DFT results

crystal, symmetry, theory, result
strontium platinum nitride Sr₂PtN₂, "I4/mmm, #139", HSE06, largest sphere-integrated Pt moment magnitude 0.58 Bohr magnetons; largest sphere-integrated N moment magnitude 0.42 Bohr magnetons
rubidium silver palladium fluoride RbAgPdF₅, "Imma, #74", HSE06, largest sphere-integrated Ag moment magnitude 0.49 Bohr magnetons; largest sphere-integrated Pd moment magnitude 0.19 Bohr magnetons; largest sphere-integrated F moment magnitude 0.17 Bohr magnetons